{"formula": "Ni6Ir2Si", "sg": "C2/m", "xc": "DFT-r2SCAN", "mean Bader charge on nickel atoms [e]": 0.10, "mean Bader charge on iridium atoms [e]": -0.84, "mean Bader charge on silicon atoms [e]": 1.10}
{"formula": "schmitterite (UTeO5)", "xc": "r2SCAN+rVV10", "electric field gradient V_zz at U [×10²¹ V/m²]": 88.2, "η of the EFG at U": 0.22, "electric field gradient V_zz at Te [×10²¹ V/m²]": -47.0, "η of the EFG at Te": 0.21}
{"formula": "Hf3CBi2", "sg": "Immm", "xc": "r2SCAN+rVV10", "mean imaginary part of the interband dielectric function from 800 to 2500 nm": 20}
{"formula": "intermetallic Co2HfIn", "sg": "Fm-3m", "xc": "DFT-r2SCAN", "Im ε_inter at ħω = 0.5 eV": 20, "Im ε_inter at ħω = 0.75 eV": 18, "Im ε_inter at ħω = 1 eV": 19, "Im ε_inter at ħω = 1.25 eV": 17, "Im ε_inter at ħω = 1.5 eV": 15, "Im ε_inter at ħω = 2 eV": 17}
{"formula": "intermetallic La2Ni2ZnGa3", "sg": "Cmmm", "xc": "DFT-r2SCAN", "PDOS(E_F) of lanthanum 5d orbitals per eV per atom of La": 0.90, "PDOS(E_F) of lanthanum 4f orbitals per eV per atom of La": 0.090, "PDOS(E_F) of nickel 3d orbitals per eV per atom of Ni": 0.53, "PDOS(E_F) of zinc 3d orbitals per eV per atom of Zn": 0.010, "PDOS(E_F) of gallium 4s orbitals per eV per atom of Ga": 0.016, "PDOS(E_F) of gallium 4p orbitals per eV per atom of Ga": 0.60}
{"formula": "intermetallic Sr4PtZn3", "sg": "Pmm2", "xc": "DFT-r2SCAN", "shear modulus [GPa]": 14.4, "elastic modulus (E) [GPa]": 37.3, "Poisson coefficient": 0.30, "volumetric mass density [g/cc]": 5.15, "inverse volume compressibility [GPa]": 30.5, "universal anisotropy factor A_U": 0.64}
{"formula": "NiTaO4", "sg": "P2/c", "xc": "r2SCAN+U", "bulk modulus K [GPa]": 188}
{"formula": "intermetallic UNpNiOs", "sg": "F-43m", "xc": "DFT-r2SCAN", "total DOS at the Fermi energy calculated with SOC [per eV per atom]": 0.60}
{"formula": "CsGaUO2(PO4)2", "sg": "P-1", "xc": "DFT-r2SCAN", "elastic constant C11 [GPa]": 43.8, "elastic constant C12 [GPa]": 15.7, "elastic constant C13 [GPa]": 23.8, "elastic constant C22 [GPa]": 48.1, "elastic constant C23 [GPa]": 26.5, "elastic constant C33 [GPa]": 87.0}
{"formula": "LaNiCu2", "sg": "P-1", "xc": "DFT-r2SCAN", "450 nm reflectance [%]": 52, "550 nm reflectance [%]": 53, "633 nm reflectance [%]": 54, "650 nm reflectance [%]": 54}
{"formula": "V11Fe", "sg": "Immm", "xc": "DFT-r2SCAN", "V/N [Å^3/atom]": 13.1}
{"formula": "intermetallic BaIrZn3", "sg": "P4/nmm", "xc": "DFT-r2SCAN", "enthalpy of formation [eV/atom]": -0.39}